According to PBEsol+DMFT, the neutral Ni vacancy (VNi) (4-fold site) in AgLa2Ni3Si4 in P-4m2 (simulation box of 30 atoms) has a largest local d moment surviving at long times in the paramagnet of 0.060 μ_B and a largest instantaneous d-shell moment m_inst of 1.008 μ_B.
At the PBEsol+DMFT level, Al-site Cu (CuAl) in sodalite-type Al6Ca4O13 (1-in-12 replacement) shows a largest local d moment surviving at long times in the paramagnet of 0.013 μ_B and a largest instantaneous d-shell moment m_inst of 0.821 μ_B.
At the PBEsol+DMFT level, CGaNi3 in R-3m shows a largest local d moment surviving at long times in the paramagnet of 0.058 μ_B, a largest instantaneous d-shell moment m_inst of 1.038 μ_B and a mass enhancement m*/m of 1.226.
At the PBEsol+DMFT level, NiO4Zn3 in Cmmm (remark: not the ground state) shows a largest local d moment surviving at long times in the paramagnet of 1.889 μ_B and a largest instantaneous d-shell moment m_inst of 1.917 μ_B.
According to PBEsol+DMFT, MnBiS2Br in C2/m (remark: not the ground state) has a largest local d moment surviving at long times in the paramagnet of 4.845 μ_B and a largest instantaneous d-shell moment m_inst of 4.861 μ_B.
At the PBEsol+DMFT level, H substituting for O (next to 1 Au and 2 Mn) in MnAuO3 in P-1 (1 in 18) (remark: not the ground state) shows a largest local d moment surviving at long times in the paramagnet of 4.763 μ_B and a largest instantaneous d-shell moment m_inst of 4.788 μ_B.
According to PBEsol+DMFT, Al substituting for Mg in Mg2TiIn3S8 in R-3m (1 in 4) has a largest local d moment surviving at long times in the paramagnet of 1.375 μ_B and a largest instantaneous d-shell moment m_inst of 1.799 μ_B.
According to PBEsol+DMFT, neutral interstitial O (O_i) in C7Hf6Nb in R-3m (simulation box of 42 atoms) has a largest local d moment surviving at long times in the paramagnet of 0.079 μ_B and a largest instantaneous d-shell moment m_inst of 1.647 μ_B.